compound  symmetry  case  theory  remark  formation energy [eV]
orthorhombic IrRu2TiO8  Cmm2  V_O^× defect (site 3 of 4), 24-atom cell, μ_i = μ_i(pure element)  PBEsol  doubtful: it includes the strain energy of another functional's geometry  3.62
stannite SnCoCu2S4  -  V_Sn^× defect, 32-atom cell, μ_i = μ_i(pure element)  LDA  doubtful: it includes the strain energy of another functional's geometry  2.17
GeSi13  Cm  neutral Ge-on-Si antisite (site 4 of 13), 42-atom cell, Si-rich  LDA  doubtful: it includes the strain energy of another functional's geometry  -0.06
Co4GeSi3  R3  neutral Co vacancy (next to 6 Co, 1 Ge and 6 Si), 32-atom cell, from the pure elements  SevenNet-0 (machine-learned potential)  -  1.13
orthorhombic Sn3TiO8  Cmmm  V_Sn^× defect (site 1 of 2), 24-atom cell, μ_i = μ_i(pure element)  PBEsol  -  11.63
orthorhombic NbTiB2  Amm2  V_Nb^× defect, 28-atom cell, μ_i = μ_i(pure element)  AM05  doubtful: it includes the strain energy of another functional's geometry  5.59
CsAgO  I4/mmm  neutral H interstitial, 36-atom cell, from the pure elements  PBEsol  doubtful: it includes the strain energy of another functional's geometry  0.61
rhombohedral Cr4S3Se3  R3  V_Cr^× defect (site 1 of 4), 30-atom cell, μ_i = μ_i(pure element)  r2SCAN  -  4.31
orthorhombic AlIn3P4  Pmm2  Al_In^× defect (site 1 of 2), 32-atom cell, μ_i = μ_i(pure element)  PBE  -  -0.73
Ge2SbAsTe5  P3m1  neutral Te vacancy (next to 3 Ge and 3 Sb), 36-atom cell, from the pure elements  LDA  doubtful: it includes the strain energy of another functional's geometry  2.26
zinc-blende GaSb  F-43m  neutral Li interstitial, 32-atom cell, Sb-rich  r2SCAN+D4+SOC  doubtful: it includes the strain energy of another functional's geometry  0.14
In2GaAlAs4  P-42m  neutral In vacancy, 32-atom cell, from the pure elements  PBE  -  3.19